With HSE, we obtain for a cobalt atom occupying a titanium lattice site in tetragonal SrTiO3 (I4/mcm, #140) (0 charge state, S = 1/2, symmetry close to C1) (remark: some of the distortion may be the host's own) a net spin on all the Co atoms of 1.01 electrons, a net spin on all the O atoms of -0.01 electrons, a net spin on all the Sr atoms of 0.01 electrons and a net spin on all the Ti atoms of -0.01 electrons. Calculations on a cobalt atom occupying a hafnium lattice site in Hf1 O4 Zr1 (Pc, #7) (polar orthorhombic, layer-by-layer Hf/Zr ordering on (001), defect charge 0, total spin 5/2, defect point group ≈ C1) with r2SCAN on HSE06 geometries (remark: a lower, rearranged state exists) yield a net spin on all the Co atoms of 3.13 electrons, a net spin on all the Hf atoms of 0.00 electrons, a net spin on all the O atoms of 1.87 electrons and a net spin on all the Zr atoms of 0.00 electrons.